Calculated properties

compound	symmetry	system	method	remark	result
Ir	Fm3̄m, cubic	decohesion at a (100) layer of interstitial hydrogen atoms, 2 H per primitive in-plane unit cell (planar density 27.08 × 10¹⁴ cm⁻²), electrically neutral cell, fracture plane between layers originally 1.92 Å apart	r²SCAN+rVV10 on r²SCAN geometries	the guests by themselves already part the crystal	segregation energy per H atom from the bulk to the relaxed fracture surface (negative for an embrittler) -1.55 eV; relative change in relaxed W_sep vs. the pure crystal -92.8 %
C	Fd-3m	cleavage through a sheet of interstitial H in the (111) plane, 9.12 H per nm² or 1 per 2 primitive cells of the plane, neutral cell, cut between atomic planes 1.54 Å apart	HSE06 on r²SCAN geometries	not checked against measurements; may depend on the slab's thickness; the guests' form in the crystal is probably only metastable; less certain, as the guest may lift the face's reconstruction	segregation energy per H atom from the bulk to the relaxed fracture surface (negative for an embrittler) -5.36 eV; relative change in relaxed W_sep vs. the pure crystal -95.2 %; relaxed cleavage energy (sum over both faces) 0.398 J m⁻²